DFT results

We ran HSE06 on r²SCAN geometries on an O atom (bonded to 1 In, 1 Ga and 2 Zn; 2.93 Å from the defect) at an O vacancy (charge 0; the missing O was bonded to 1 In, 1 Ga and 1 Zn; nearest metals Ga at 1.6 Å, Zn at 1.6 Å, In at 1.9 Å, Ga at 3.5 Å and Ga at 3.6 Å) in a-InGaZnO₄ (cooling rate 3 K/ps) (remark: such values missed their lab check; a learned potential made the glass; the sign means little, as η is near 1) and found that its ¹⁷O quadrupolar coupling constant C_Q is 0.83 MHz.
When an In atom (bonded to 7 O; 3.60 Å from the defect) at an O vacancy (charge 0; the missing O was bonded to 1 In and 2 Zn; nearest metals Zn at 1.6 Å, Zn at 1.6 Å, In at 1.8 Å, In at 3.1 Å and In at 3.6 Å) in amorphous In-Zn oxide (In:Zn = 5:1) is calculated with r2SCAN (remark: such values missed their lab check, which had only other elements; a learned potential made the glass), the nuclear quadrupole interaction constant C_Q(¹¹⁵In) is -259 MHz and the electric field gradient asymmetry parameter is 0.29.